Zn₃Ga₂Te₄ (Pmm2) by r2SCAN+rVV10 => formation energy -0.41 eV per atom
LiTl₂CoF₆ (Fm3̄m), (111)-oriented surface by r²SCAN => ionization energy 5.94 eV
Zr2Si3 (I-4m2), (110) surface by r²SCAN => surface energy 1.70 J/m²
LiGaTiSiO₆ (Cm) by GGA-PBEsol => density 4.44 g/cm³, energy above competing phases 119 meV/atom
BaTa₂O₆ (Fm3̄m) by G₀W₀@r2SCAN => complexity factor of the electrons by G0W0 2, electron mass by G0W0, in the lightest direction 0.44 mₑ, electron mass by G0W0, in the heaviest direction 0.44 mₑ, assured complexity factor of the electrons by G0W0 2, assured density-of-states mass of the electrons by G0W0 0.70 mₑ
FePtSb₆ (Pn3̄), (201)-oriented surface, NSP calculation by r²SCAN (remark: may be polar) => surface energy 1.02 J/m²
Ag4Mn3O8 (R32) by r2SCAN+U => theoretical least direct gap 1.03 eV, theoretical band gap with spin-orbit coupling 1.01 eV
CdZnTeSe (R3m) by HSE => theoretical band gap 1.60 eV